[GAM] BaZn2Al5 (space group Immm), (100) surface, 10.6 Å film: density of states within about 0.2 eV of the Fermi level = 0.297 states/eV per atom